Computed values

r²SCAN gives cobalt at an interstitial site in monoclinic InIr2O6 (P2_1/m, No. 11) a volume that one added Co atom takes up of 13.0 Å³ and a change of the cell's net moment with one Co atom added of 1 μB. r²SCAN gives interstitial Co in Ba2Pd9Sb3 (C2/c) a volume that one added Co atom takes up of 17.3 Å³ and a change of the cell's net moment with one Co atom added of 2.15 μB. r²SCAN predicts that cobalt at an interstitial site in trigonal SrGe4O9 (P321, No. 150) has a volume that one added Co atom takes up of 10.9 Å³ and a change of the cell's net moment with one Co atom added of 3 μB. r²SCAN gives cobalt at an interstitial site in orthorhombic TaNb2B4 (Immm, No. 71) a volume that one added Co atom takes up of 19.0 Å³ and a change of the cell's net moment with one Co atom added of 0.00 μB. r²SCAN predicts that cobalt at an interstitial site in trigonal Ca2GdO3 (P-3m1, No. 164) (remark: with one O atom pushed out of its site) has a volume that one added Co atom takes up of 31.7 Å³.